Calculated properties

HISS predicts that a complex of hafnium-site tungsten and an oxygen monovacancy in baddeleyite-type HfO2 (on the 3-fold Hf-coordinated O site (mean O–Hf 2.08 Å), magnetic moment 2 μB in the +2 charge state and 1 μB in the +1 state, metastable configuration for charges +2 and +1) (remark: the host also self-traps holes; such values missed their lab check) has an emission width at 0 K (hole capture at charge +1) of 0.46 eV. HSE06 ΔSCF on r2SCAN+rVV10 geometries gives an O atom (bonded to C, and to Al of the surface; accepting an H bond from O) of intact adsorbed 2,2,6,6-tetramethyl-3,5-heptanedione (enol) on a-Al2O3 functionalized with OH at 7.2 groups/nm² (at a coverage of 0.45/nm²) (remark: not checked against measurements; one small patch, and a learned potential made the glass; the surface is metastable, as it has a lower form) a core-level O 1s binding-energy shift (relative to O bonded to C in gaseous Hthd) of 0.61 eV. harmonic transition-state theory on optB88-vdW//rev-vdW-DF2 predicts that the reaction Mo(acac)* + H* → Mo* + Hacac* on Mo(111) (Hacac: acetylacetone (enol), acac: acetylacetonate) (remark: the same calculation in rev-vdW-DF2 missed its lab check on barriers; the saddle is only one stage's, and another may be higher; DFT didn't follow the whole path) has a log10 of the forward rate constant in s⁻¹ (200 °C, per site at unit coverages) of -9.2, a log10 of the forward rate constant in s⁻¹ (300 °C, per site at unit coverages) of -5.2, a log10 of the forward rate constant in s⁻¹ (400 °C, per site at unit coverages) of -2.3 and a log10 of the backward rate constant in s⁻¹ (300 °C, per site at unit coverages) of 4.4. HSE06 ΔSCF on r2SCAN geometries gives an O atom (neighbours Zn at 1.92 Å (which has 4 O), Zn at 1.92 Å (4 O), Zn at 2.01 Å (4 O), Zn at 2.20 Å (4 O)) in amorphous InZnO_x (In/Zn = 1/2) (pristine, quenched model 3) (remark: not checked against measurements; a learned potential made the glass) a core-level O 1s binding-energy shift (relative to its element's mean in the defect-free film) of 0.27 eV. ωB97M-V/SMD//B3LYP-D4 predicts that Si-H bond scission in Si(SiH3)F2-H by HF2⁻ and NH4⁺ in aqueous solution (model of silicon) (microsolvated by 3 additional H2O, c(preassociated etchant) = 1 mol/L, associative path) (remark: this method missed its lab check) has an electronic energy of the reactant complex relative to the separated reactants of -35.3 kJ/mol, an electronic energy of the first intermediate relative to the separated reactants (adduct) of -61.1 kJ/mol, an electronic energy of the second transition state relative to the separated reactants (Si-F forms and H transfer) of -38.7 kJ/mol, an electronic energy of the second intermediate relative to the separated reactants (adduct) of -47.0 kJ/mol, an electronic energy of the third transition state relative to the separated reactants (Si-H breaks and H transfer) of -25.3 kJ/mol and an electronic energy of the product complex relative to the separated reactants of -153.4 kJ/mol. DFT (LDA) gives layered hexagonal (held flat) GaN with Zn on 8.33% of the cation sites and Si on 8.33% of the cation sites (clamped to the wurtzite phase's (0001) plane at 0% biaxial strain, one quasi-random Ga40Zn4Si4N48 cell) (remark: not checked against measurements) an energy relative to the wurtzite film of 547.5 meV per formula unit. DFT-PBEsol gives perovskite SrHfO3 with 1 In for Hf and 1 Ta for Hf in 8 formula units (lowest arrangement found, stress-free, space group P-1, pseudocubic axes a ≤ b ≤ c, single domain at 0 K and fixed strain) (remark: not checked against measurements) a permittivity between fields of ±1 MV/cm (along a) of 34.0, a polarization induced by 1 MV/cm (along a) of 2.92 μC/cm² and an energy density stored at 1 MV/cm (along a) of 1.46 J/cm³. r2SCAN+rVV10 gives GaN(0001) after 3.8 HCl per nm² adsorb on a surface having three Ga–OH and one Ga–H2O per four top-layer Ga atoms (1.05 nm^2 surface supercell) (remark: a rebuilt layer, which a real surface needn't reach; the polar slab has an unscreened field; the starting surface has a lower form) a number of broken back bonds in the cell of 7.